DFT results

When a niobium-for-tantalum substitution (Nb_{Ta}) in TaMoSe4 in #187 (substituted fraction x = 1/4) is calculated with DFT (LDA), the density of states within about 0.4 eV of the Fermi level is 0.371 states/eV per atom.